Calculated properties

Task: estimate the r²SCAN result for Ti2Sr2As2OF2 (I4/mmm, no. 139).
Answer: maximum local magnetic moment 0.46 μB, saturation magnetic polarisation J_s 0.00 T and lowest energy among non-FM spin configurations, referenced to FM -25 meV per magnetic atom

Q: What does r²SCAN give for CaIrF6 (R-3) (remark: the magnetic order is undecided)?
A: The maximum local magnetic moment is 0.52 μB, the saturation magnetic polarisation J_s is 0.10 T and the lowest energy among non-FM spin configurations, referenced to FM is 0.0 meV per magnetic atom.

Q: What does r²SCAN give for the Fe-Ir compound Fe3Ir8 (C2/m, no. 12)?
A: The maximum local magnetic moment is 3.17 μB, the saturation magnetic polarisation J_s is 0.25 T, the unsigned degree of spin polarisation at E_F is 10 % and the lowest energy among non-FM spin configurations, referenced to FM is -32 meV per magnetic atom.

Q: What does r2SCAN+U give for Sn3Ni3Li4Sb2O16 (Cm, no. 8)?
A: The maximum local magnetic moment is 1.68 μB, the saturation magnetic polarisation J_s is 0.00 T and the lowest energy among non-FM spin configurations, referenced to FM is -4 meV per magnetic atom.